## Zn2SeCl2 (I-4m2)
r²SCAN+rVV10 results
mean electron mass within the layers: 0.28 mₑ